First-principles data

compound; space group; method; plasma frequency ω_p [eV]; Fermi-surface rms average of v_F [×10⁵ m/s]; figure of merit ρ_0λ [×10⁻¹⁶ Ω m²]; ħω_p,min [eV]; maximum plasma frequency [eV]; product of bulk resistivity and mean free path (ρ_0λ) along the optimal axis [×10⁻¹⁶ Ω m²]
rhombohedral Sn2Cu2Mg2Ca; R-3m; DFT-r2SCAN; 4.07; 8.03; 24.1; 3.41; 4.37; 21.1